Within transition-state theory on HSE06-D3(BJ)//r²SCAN+rVV10, the reaction O-H* + MoOCl4 → O-MoOCl3* + HCl at a full inhibitor layer of bis(dimethylamino)dimethylsilane (bound by SiMe2(NMe2)2 + H* → SiC4H12N* + C2H7N; 1.8 per nm²) on amorphous Al2O3 surface bearing 7.2 OH groups per nm² (10 Pa gas pressure, 1.11 nm² cell) (remark: not checked against measurements; from a constrained structure, not a true saddle; one patch of a glass that a learned potential made; the products lie above the transition state; the slab has a lower form; with estimated vibrations) is found to have a log10 of the reaction probability per impingement at T = 400 °C of 0.0.
Within RPBE//rev-vdW-DF2, a CuAl(111) slab (space group C2/m, monoclinic) (outer planes as cut: Cu/AlCu/Cu/Al2 at depths of 0.0/0.3/0.7/1.4 Å, axes: 12.1 × 4.1 × 6.9 Å) (remark: not checked against measurements) is found to have a surface energy σ (at mid-range chemical potentials) of 1.28 J/m².
A freestanding 0.67-nm-thick (110)-oriented thin film of W (space group Im-3m, cubic) (3-atomic-layer slab, ordered F adsorption on the top side at a coverage of 7 × 10¹⁴ atoms/cm²) was studied in r²SCAN (remark: not checked against measurements), where its energy of adsorption per fluorine atom from 1/2 F2, negative when bound, neglecting zero-point vibrations equals -4.08 eV.
The reaction PH3 → PH2* + H* (opening one of the surface's Si-O bonds) on dried amorphous SiO2, with strained, exposed Si and 1.4 free OH per nm² (1.45 nm² cell, gas at 10 Pa) was studied in transition-state theory on r²SCAN+rVV10 (remark: this method missed its lab check on sticking probabilities; one patch of a glass that a learned potential made; the product can fall back, so it assumes a further step that takes 1 s; the slab has a lower form; with estimated vibrations), where its log10(r_net / s⁻¹) per site at 150 °C, competing reactions neglected equals -4.9, its log10(r_net / s⁻¹) per site at 250 °C, competing reactions neglected equals -6.0, its log10(r_net / s⁻¹) per site at 350 °C, competing reactions neglected equals -6.8 and its log10(r_net / s⁻¹) per site at 450 °C, competing reactions neglected equals -7.4.
F in place of one Ti atom 1.3 Å below the Al-terminated Al3Ti(110) surface (F relaxes off the site) was studied in RPBE on rescaled rev-vdW-DF2 geometries (remark: the same calculation in rev-vdW-DF2 missed its lab check on pure metals; metastable, as the impurity lies lower away from the site), where its energy to replace one titanium atom with fluorine, referred to gaseous HF less half a molecule of H2 and to solid titanium equals 1.29 eV and its impurity segregation energy, E(this site) − E(same site type 4.0 Å deep) equals -0.66 eV.
Within LC-ωPBE-D3(BJ)/SMD//B3LYP-D4, the aqueous cleavage of the Sn-O bond of Sn(OH)3-OSn(OH)2CH3 (a cluster model of a tin-oxo resist) by water (3 further explicit waters, in pure water, hydrolysis) (remark: this method missed its lab check; includes the metal's uptake of water; the metal may hold too few waters; forms with a further bridge, which can be much lower, were left out) is found to have a ΔG of the reactant complex vs. separated reactants (25 °C) of -43.2 kJ mol⁻¹, a ΔG‡ (Sn–O cleavage, 25 °C, vs. separated reactants) of -3.5 kJ mol⁻¹ and a ΔGPC relative to isolated reactants (T = 25 °C) of -10.0 kJ mol⁻¹.
benzotriazole adsorbed on bare NiAl(110) (intact molecule, surface coverage 1.08 nm^-2) was studied in r²SCAN+rVV10, where its Q_Bader(adsorbate), net equals -0.33 e and its adsorbate-induced work function change equals -1.71 eV.
Within PBEsol, adsorbed H* on the (0001) facet of Ru (space group P6_3/mmc, hexagonal) (unreconstructed, with the B step (close-packed, with a triangular microfacet), on the vicinal (01-19) surface with terraces 10.5 Å wide on average, between A and B steps in turn, one H per 8.1 Å of step, with H at the step, in an hcp hollow, bonded to 1 Ru of the step's foot and 2 Ru of the terrace) is found to have a height relative to the unrelaxed step edge of -1.11 Å, an in-plane offset Δx from the unrelaxed step edge in the step-down direction of 2.41 Å and a shortest hydrogen-ruthenium distance of 1.87 Å.
Interstitial hydrogen (H_i) in baddeleyite-type HfO2 (spin magnetic moments of 0 and 1 μB in charge states +1 and 0, respectively, metastable in charge state 0) was studied in HSE06 (remark: one charge is never the lowest (negative U)), where its mass-weighted atomic displacement between the relaxed +1 and 0 charge states equals 2.31 amu^½ Å and its max. atomic displacement, +1/0 equals 0.19 Å.
Within ωB97M-V/SMD//B3LYP-D4 with no outer waters, Cu(C2H3N3)2(H2O)3²⁺ (aq) (square pyramidal, doublet, ligand bound by 2 ring N, protonated at ring N ×2; ligand, in any protonation state: 1,2,4-triazole) is found to have a ligand ring N–Cu Wiberg bond order of 0.25, a min. Cu–O(aqua) Wiberg bond order (WBO) of 0.07 and a max. WBI(Cu–OH2) of 0.17.
Within HISS, substitutional N on the O site in amorphous In-Zn-O (In:Zn = 1:3) (on a fourfold-coordinated O site with Zn (1.93, 2.02, 2.03 Å) and In (2.11 Å) neighbors in the pristine host) (remark: a learned potential made the glass; not checked against measurements, and a related check on crystals missed; one site in one model) is found to have a reaction energy for filling the oxygen vacancy with ½N2 (charge state 0 → -1, Fermi level at the CBM, negative if favorable) of -0.48 eV and a reaction energy for filling the oxygen vacancy with ½N2 (charge state +2 → -1, Fermi level at the CBM, negative if favorable) of -1.48 eV.
Within r²SCAN, an O atom (neighbours Ga at 1.97 Å (which has 5 O), Zn at 2.11 Å (5 O), In at 2.16 Å (5 O), In at 2.33 Å (4 O); 3.54 Å from the defect) at an O vacancy (charge 0; the missing O was bonded to 2 In, 1 Ga and 1 Zn; nearest metals In at 1.9 Å, Zn at 2.0 Å, Ga at 2.0 Å, In at 2.1 Å and Zn at 3.3 Å) in amorphous InGaZnO4 (a-InGaZnO4) (remark: such values missed their lab check; a learned potential made the glass) is found to have an oxygen-17 quadrupolar coupling C_Q of 2.87 MHz and an EFG tensor asymmetry of 0.65.